Calculated properties

When chalcopyrite CuGaS2 is calculated with r2SCAN+rVV10, the net magnetic moment is 0.00 μB/atom.
We ran r2SCAN+rVV10 on Al3Se4 (P-3m1) and found that its contrast of the reflectance between polarisations at 633 nm is 7 points.
We ran r2SCAN+rVV10 on SnSb4 (R-3m) and found that its spin polarisation of the current, negative for the minority spin is 0.00 %, its root-mean-square Fermi velocity is 14.66 10⁵ m/s, its lowest plasma frequency of any direction is 9.62 eV, its resistivity times mean free path is 8.0 10⁻¹⁶ Ω m², its resistivity times mean free path, along the best axis is 7.9 10⁻¹⁶ Ω m² and its resistivity times mean free path, along the worst axis is 8.1 10⁻¹⁶ Ω m².
We ran Meep, on r2SCAN on ScHfAu4 (P4/mmm) (gap: HSE06, wavelength: 273, period: 110, width: 33, height: 165) and found that its wire-grid extinction ratio at 273 nm is 39.6 dB and its wire-grid transmittance at 273 nm is 42 %.
We ran PBEsol on Si3BC3N (R3m) and found that its bulk modulus is 186 GPa.
When MnZn3 (P63/mmc) (double counting: fixed, bands: r2scan, kelvin: 600) is calculated with r2SCAN+DMFT at 600 K with a fixed double counting, paramagnetic, with an assumed rate for phonons, the resistivity at 600 K by DMFT is 203 μΩ cm and the Seebeck coefficient at 600 K by DMFT is 3 μV/K.
When CsKPdP2 (Cmcm) is calculated with r2SCAN+rVV10, the shear modulus is 16 GPa and the Young's modulus is 41 GPa.
When Zr2AsSe (P4/mmm) is calculated with r2SCAN, the formation energy is -1.22 eV/atom.